Simulation summary

CsAuZnTe<sub>2</sub> (cesium gold zinc telluride) (space group Cmme) / r2SCAN+D3(BJ) (remark: doubtful: it includes the strain energy of another functional's geometry) / formation energy: -0.68 eV per atom
Lu<sub>2</sub>InGaN<sub>4</sub> (lutetium indium gallium nitride) (space group Amm2) / HSE06 hybrid DFT / formation energy: -0.81 eV per atom
ordered VGe<sub>0.25</sub>Sn<sub>0.75</sub> (space group P-43m) / mBEEF (remark: not the ground state) / formation energy: 1.05 eV per atom
In<sub>3</sub>GaP<sub>3</sub>Bi (space group Cm) / MACE-MPA-0 (machine-learned potential) / formation energy: -0.13 eV per atom
ordered Y<sub>2</sub>Se<sub>1.5</sub>S<sub>1.5</sub> (space group Pmc2<sub>1</sub>) / LAK (remark: doubtful: it includes the strain energy of another functional's geometry) / formation energy: -2.19 eV per atom
Cu2GaAlO4 (space group I-4) / RPA@r2SCAN / formation energy: -1.79 eV per atom
Al<sub>3</sub>InP<sub>2</sub>Sb<sub>2</sub> (space group Cm) / r2SCAN meta-GGA / formation energy: -0.39 eV per atom
Li2BaAsP (space group I4mm) / DFT (PBEsol) / formation energy: -0.86 eV per atom